Calculated properties

At the MS-B86bl level, a thin (001)-oriented layer of intermetallic Fe4Co3 (slab thickness ca. 10 Å, Miller indices {100} in the underlying cubic lattice, Cr substitution at the outermost Fe positions) shows a net magnetic moment μ of 2.4 Bohr magnetons per atom.
According to rVV10, MgMn2Cl6 [C2/m] (remark: not the ground state) has a net magnetic moment μ of 1.1 Bohr magnetons per atom.
At the mBEEF level, tetragonal intermetallic FePt2Zn [P4/mmm] shows a net magnetic moment μ of 0.9 Bohr magnetons per atom.
According to SOGGA, RhCo5Ni [Cm] has a net magnetic moment μ of 1.4 Bohr magnetons per atom.
According to HSE, a thin (11-20)-oriented layer of copper iron antimonide (CuFeSb) (thickness ~8 Å, Pd replacing the outermost Cu atoms) has a net magnetic moment μ of 1.0 Bohr magnetons per atom.
According to HSE, the (110) face of orthorhombic manganese gallium boride (MnGaB) [Cmmm] (8.3 Å thick) has a net magnetic moment μ of 0.9 Bohr magnetons per atom.
At the r²SCAN level, tetragonal intermetallic Mn2Fe3Pt2Ni3 [P4mm] (remark: not the ground state) shows a net magnetic moment μ of 2.0 Bohr magnetons per atom.
According to vdW-DF-cx+SOC, tetragonal cesium cobalt sulfide (CsCo2S2) [I4/mmm] has a net magnetic moment μ of 0.3 Bohr magnetons per atom.
At the r2SCAN+SOC level, the (001) face of tetragonal chromium(II) bromide (CrBr2) [P42/mnm] (3.7 Å thick) shows a net magnetic moment μ of 1.3 Bohr magnetons per atom.
At the r²SCAN level, the (10-10) face of rhombohedral palladium nickel fluoride (PdNiF6) [R-3] (7.1 Å thick) shows a net magnetic moment μ of 0.2 Bohr magnetons per atom.
At the HSEsol level, the (110) surface of AgSnCrSe3 [Cmcm] (10.8 Å film) shows a net magnetic moment μ of 0.5 Bohr magnetons per atom.
At the r²SCAN level, a hexagonal intermetallic Ta2VFe3(10-10) slab [P63/mmc] (4.2 Å thick) (remark: doubtful) shows a net magnetic moment μ of 1.1 Bohr magnetons per atom.
At the HISS level, the (100) surface of EuGa4 [I4/mmm] (4.3 Å film) shows a net magnetic moment μ of 1.5 Bohr magnetons per atom.
At the HSE level, a monoclinic intermetallic Ni7Zn3(100) slab [C2/m] (12.4 Å thick) (remark: doubtful: the run may have ended in a false, metastable or unconverged electronic or spin state) shows a net magnetic moment μ of 0.5 Bohr magnetons per atom.
According to r²SCAN, tetragonal intermetallic ZrMnPt2 [I-4m2] has a net magnetic moment μ of 0.9 Bohr magnetons per atom.
According to HSE12s, the (110) surface of MnAl [Pm-3m] (6.2 Å film) has a net magnetic moment μ of 2.0 Bohr magnetons per atom.
According to GGA-PBEsol, tetragonal barium calcium cobalt oxide (BaCaCo2O5) [P4/mmm] has a net magnetic moment μ of 0.4 Bohr magnetons per atom.
According to GGA-PBEsol, the (110) surface of RhPtNiGa [F-43m] (6.3 Å film) has a net magnetic moment μ of 0.3 Bohr magnetons per atom.
According to HSE, a thin (100)-oriented layer of intermetallic Pt4Ni4Ga (about 8 Å thick, orientation given in the ordered crystal's axes, with iron in place of the outermost nickel) has a net magnetic moment μ of 1.1 Bohr magnetons per atom.
At the HSE level, monoclinic Mo4CoGaSe5S3 [Cm] shows a net magnetic moment μ of 0.1 Bohr magnetons per atom.
According to r²SCAN, orthorhombic Cu2FeSiSe4 [Fmm2] (remark: not the ground state) has a net magnetic moment μ of 0.5 Bohr magnetons per atom.
At the GGA-PBEsol level, the (110) face of cubic manganese ruthenium arsenide (MnRu2As) [Fm-3m] (8.4 Å thick) shows a net magnetic moment μ of 0.8 Bohr magnetons per atom.
At the GGA-PBEsol level, orthorhombic chromium cobalt germanide (CrCo2Ge) [Cmmm] shows a net magnetic moment μ of 1.0 Bohr magnetons per atom.
According to GGA-PBEsol, a thin (100)-oriented layer of intermetallic SrScHfPt2 (thickness ~9 Å, Ni replacing the outermost Pt atoms) has a net magnetic moment μ of 0.0 Bohr magnetons per atom.
At the rVV10 level, the (0001) surface of CoAl3 [P63/mmc] (3.7 Å film) shows a net magnetic moment μ of 0.2 Bohr magnetons per atom.
At the r2SCAN+rVV10 level, a tetragonal intermetallic CrRu5Al4(110) slab [P4/mmm] (4.2 Å thick) (remark: doubtful) shows a net magnetic moment μ of 0.4 Bohr magnetons per atom.
According to GGA-PBEsol, tetragonal yttrium cobalt antimonide (YCoSb2) [P4/nmm] has a net magnetic moment μ of 0.2 Bohr magnetons per atom.
At the r2SCAN+rVV10 level, tetragonal intermetallic Zr3Fe2Rh [P4/mmm] shows a net magnetic moment μ of 0.2 Bohr magnetons per atom.
At the vdW-DF level, a (110) film of Ti4IrCu (about 8 Å thick, with Au for the outermost Cu) shows a net magnetic moment μ of 0.2 Bohr magnetons per atom.
According to r²SCAN, a rhombohedral intermetallic RuIr2Co2(10-11) slab [R-3m] (9.1 Å thick) has a net magnetic moment μ of 1.1 Bohr magnetons per atom.
At the HSE level, cubic magnesium chromium telluride (MgCr5Te8) [F-43m] shows a net magnetic moment μ of 1.1 Bohr magnetons per atom.
At the GGA-PBEsol level, orthorhombic intermetallic ZrTiCuAu3 [Imm2] shows a net magnetic moment μ of 0.1 Bohr magnetons per atom.